Simulation summary

When the Cl_O defect in a-In-Ga-Zn-O with a cation ratio of In:Ga:Zn = 3:1:1 (O site, d(O–Zn) = 1.96, 2.06, 2.14 Å and d(O–In) = 2.08 Å in the defect-free cell) is calculated with HSE06 (relaxed in HSE06) (remark: a learned potential made the glass; not checked against measurements; one site in one model), the Fermi level, counted upwards from the conduction band minimum, at which the ion takes two electrons and parts into a neutral O vacancy and a distant ion (charge +1) is 0.75 eV.